First-principles data

compound & space group & case & functional & remark & result \\
\hline
dititanium nitride (Ti2N) & P4_2/mnm & rhodium diffusion via vacancies, on Ti's site, paired with a vacancy of Ti & RPBE on r²SCAN geometries & not checked against measurements; activation energies built on it missed their lab check & migration barrier in all three dimensions 2.16 eV; highest transition-state energy among the impurity hops, referenced to the ground-state impurity–vacancy complex 1.89 eV \\
BH3 adsorbed on Mo(321) with a precoverage of 3.0 (CH3)3CN nm⁻² & - & 1.67 nm² cell & r²SCAN+rVV10//rev-vdW-DF2 & the same calculation in rev-vdW-DF2 missed its lab check on clean surfaces; the layer rearranges into a lower form than its reference; the search may have missed a lower arrangement of the layer & adsorption energy (negative values indicate binding) -3.37 eV \\
hydroxylated (-111) surface of monoclinic HfO2 (2.3 terminal OH/nm², 2.3 bridging OH/nm², 2.3 H2O/nm²) & - & C atom (in C2H5Zn; bonded to 3 H and C) of the adsorbed product of the step O-H* + ZnEt2 → O-ZnEt* + C2H6, coverage 0.76 per nm² & HSE06 ΔSCF on r²SCAN+rVV10 geometries & its lab check passed, but had no case like this; the product may have lower forms & BE(C 1s) relative to E_vac of the surface prior to adsorption (single-line experimental calibration) 289.48 eV \\
gaseous Mg(OH)(dmap) & - & name: (1-dimethylamino-2-propoxo)(hydroxo)magnesium & binary-encounter-Bethe (BEB) theory on Hartree-Fock orbitals with an ωB97M-V threshold & this method missed its lab check & peak total electron-impact ionisation cross-section 20.3 Å² \\
amorphous In-Ga-Zn oxide (In:Ga:Zn = 1:1:2) & - & Zn atom (bonded to 4 O; 2.66 Å from the defect) at interstitial H (charge -1; as a hydroxyl; nearest metals Zn at 2.5 Å, Zn at 2.5 Å, Zn at 2.7 Å, Ga at 2.8 Å and In at 3.1 Å) & DFT-r2SCAN & such values missed their lab check; a learned potential made the glass; it may ionize in a larger cell; metals trap two of the electrons, and in HSE06 such forms are almost never as stable as charge +1; includes a lasting rearrangement of the glass & ⁶⁷Zn NMR quadrupolar coupling parameter C_Q 8.9 MHz; electric field gradient asymmetry parameter 0.42 \\
anatase polymorph of TiO2 with 1 Zn and 1 W incorporated substitutionally at Ti sites for every 16 formula units & - & lowest arrangement found, stress-free, space group Pmm2 & r²SCAN+rVV10 & not checked against measurements & Zn effective coordination number 5.7; maximum atomic displacement of Zn relative to its ideal position 0.00 angstrom; average bond length at the W sites 1.905 angstrom; shortest bond distance involving tungsten 1.857 angstrom; W effective coordination number 5.9; maximum atomic displacement of W relative to its ideal position 0.04 angstrom \\
calcium difluoride (CaF2) & Fm-3m & Na_Ca–H_i complex, in its lowest form at each charge & DFT-r2SCAN & not checked against measurements & minimum principal component of the elastic dipole tensor for q = 0 (positive = expansive) -0.2 eV; middle principal value of the elastic dipole tensor Pij at q = 0 (positive = expands the crystal) 1.5 eV; largest principal value of the elastic dipole tensor in charge state 0 (positive for lattice expansion) 5.1 eV \\
GeSe in the amorphous state & - & one N2 molecule & rev-vdW-DF2 on r²SCAN+rVV10 geometries & not checked against measurements; a learned potential made the glass; in some cells a lower path may be missing, or the top is approximate, as no saddle converged, or the barrier is only a lower bound for its path & permeation energy barrier ΔE_perm (top of the easiest pathway through the glass, with the free gas as zero), median value for 5 cells 1.38 eV; diffusion energy barrier ΔE_diff (top of the easiest pathway through the glass, with the lowest-energy site as zero), median value for 5 cells 1.37 eV \\
gaseous NHF & - & name: fluorohydridonitrogen & G0W0@ωB97X-D3(BJ)//ωB97X-D3(BJ) & not checked against measurements & EB of occupied level 7 (numbered from the HOMO, degenerate levels grouped) 18.0 eV; EB of occupied level 8 (numbered from the HOMO, degenerate levels grouped) 19.4 eV; EB of occupied level 9 (numbered from the HOMO, degenerate levels grouped) 26.0 eV; EB of occupied level 10 (numbered from the HOMO, degenerate levels grouped) 27.4 eV; EB of occupied level 11 (numbered from the HOMO, degenerate levels grouped) 39.7 eV \\
HfO2:S in the polar Pca21 orthorhombic phase, 6.25% anion-site substitution & - & stress-free, Hf32O60S4 cell & DFT-HSE06 & not checked against measurements & VRH bulk modulus 203 GPa; polycrystalline shear modulus in the Hill approximation 97 GPa \\
reaction Al(CH3)3* → Al(CH3)2* + CH3* on Al-terminated RuAl(100) precovered with 2.5 Me-amd per nm² & - & 1.61 nm² cell, Me-amd: N,N'-dimethylacetamidinate & harmonic transition-state theory on rev-vdW-DF2 & this method missed its lab check on clean surfaces' barriers; the layer rearranges into a higher form than its reference, and a lower one may exist & log10 k_fwd (s⁻¹) at 200 °C 3.3; log10 k_fwd (s⁻¹) at 300 °C 5.0; log10 k_fwd (s⁻¹) at 400 °C 6.2; log10 of the reverse reaction rate per site in s⁻¹ at unit coverages and 300 °C 5.6 \\
initially clean monoclinic ZrO2(-111) with 10.5 HBr per nm² adsorbed & - & 1.33 nm² cell & r²SCAN+rVV10 & a rebuilt layer, which a real surface needn't reach & Q_Bader (mean) of added H bound to 1 O 0.63 e \\
reaction MoH(Cp)* → MoH* + (Cp)* on Si-terminated Mo5Si3(110) & - & - & r²SCAN+rVV10//rev-vdW-DF2 & the same calculation in rev-vdW-DF2 missed its lab check; the saddle has no imaginary mode on a rigid slab & Ea from the adsorbed reactant 2.90 eV \\
the aqueous reaction H2O2 + Si(OH)(NHSiH3)3 → SiH3(NH2) + Si(OH)(OOH)(NHSiH3)2 & - & undissociated molecules at 1 mol/L in pure water, no explicit solvent & r²SCAN-D4/SMD//B3LYP-D4 & checked against only a few measurements & free-energy change ΔG from reactants to products at 25 °C -22.4 kJ/mol \\
outward migration of nitrogen at Ru(10-11) & - & 1.5 N atoms/nm², from its most stable site up to 2.15 Å deep to that on the surface & RPBE on rescaled rev-vdW-DF2 geometries & the same calculation in rev-vdW-DF2 missed its lab check & overall energy barrier without zero-point correction 0.16 eV \\
diamond (carbon) & - & Na_C defect, charge 0, spin 3/2, about Td symmetry, nucleus: Na with 12 C at 1.90 to 2.57 Å, part of the defect, 1.9 Å from the atom with the most spin & DD-PBE0 on HSE06 geometries & - & sodium-23 electric quadrupole coupling constant eQV_zz/h 0.00 MHz; net spin within the atom's Voronoi cell 0.156 electrons \\
ZnO(10-10) (wurtzite), fluorinated, 11.9 F per square nanometre & - & reacted NF3 (split into NO (with O from the slab, with no bond to the surface) and 3 × F (on Zn)), coverage 0.75 per nm² & r²SCAN on r²SCAN+rVV10 geometries & the surface is metastable, as it has a lower form; other products may be lower & adsorption-induced vacuum level shift ΔE_vac (relative to the surface without adsorbate) -1.10 eV \\
a 2-atom Zn cluster on a free monolayer of MoS2, with one top S in 16 missing & - & lowest form found, unreacted with the surface & r²SCAN+rVV10 & this method missed its lab check; the flat form isn't level & energy per atom relative to the bulk metal 0.60 eV; per-atom atomization energy of the supported cluster, to free atoms and the bare surface 1.09 eV \\
amorphous oxide of Ga and Zn in the atomic ratio 5:1 & - & O atom (bonded to 3 Ga; 3.28 Å from the defect) at an O vacancy (charge +2; the missing O was bonded to 3 Ga; nearest metals Ga at 2.2 Å, Ga at 2.4 Å, Ga at 2.5 Å, Ga at 2.5 Å and Ga at 2.8 Å) & LAK on r²SCAN geometries & such values missed their lab check; a learned potential made the glass; includes a lasting rearrangement of the glass & ¹⁷O quadrupole coupling constant (C_Q) 5.21 MHz \\
product complex of the gas-phase protolysis Rh(CH2CHCHCH2)Cp + HCl → Rh(CH2CHCHCH2)Cl + CpH & - & singlet & PW6B95-D3(BJ)//ωB97X-D3(BJ) & not checked against measurements & H − H(separated reactants) at 298 K -1.6 kJ/mol \\
HCOOH* → CHOH* + O* on EtCp-precovered Ir(111) (1.9 EtCp/nm²) & - & 1.61 nm² cell & harmonic transition-state theory on r²SCAN+rVV10//rev-vdW-DF2 & the same calculation in rev-vdW-DF2 missed its lab check on clean surfaces' barriers; any barrier to entering the layer is left out & log10 of the reactive sticking probability at 300 °C, assuming no blocking by the layer -4.6 \\
elemental silicon (Si) & - & Al_Si–Ni_i complex, charge -1, atom: Al with 4 Si at 2.38 to 2.48 Å and 1 Ni at 2.39 Å, part of the defect & r²SCAN ΔSCF & such values missed their lab check, which had only other elements; one k-point can split like atoms by about 0.3 eV & Al 2p core-level binding energy shift relative to substitutional Al on the Si site in charge state -1 0.12 eV; initial-state Al 2p binding-energy shift with respect to the Al_Si defect with charge -1 0.14 eV; final-state relaxation contribution to the Al 2p BE shift (reference: Al on the Si sublattice at charge -1) -0.02 eV \\
alpha-aluminum(III) oxide & R-3c & H_O defect, charge -2, 1 unpaired electron, H relaxed off the site, like an interstitial beside a vacancy, no free-carrier scattering, 1e20 defects/cm³, averaged over directions & HSE06 (partly with r²SCAN force constants) + T-matrix and Boltzmann transport & the same calculation in r2SCAN missed its lab check on dopants that give free carriers; the defect's scattering is probably a little low; leaves out scattering by the defect's spin or reorientation & lattice thermal conductivity reduction at 300 K 34 %; defect-induced thermal resistivity at 300 K 14 m K/kW \\
bare GaAs(110) following hydrogen adsorption, 3.0 × 10¹⁴ cm⁻² H added & - & 1.35 nm² cell & rev-vdW-DF2//r²SCAN+rVV10 & r2SCAN+rVV10 missed its lab check on level shifts & change in the vacuum level from the unmodified surface, with potentials aligned deep in the slab -0.06 eV \\